Calculated properties

[r²SCAN+rVV10] tetragonal AgAuCoIn [I-4m2, no. 119], at 3 GPa (remark: doubtful): net spin moment = 0.00 μ_B/atom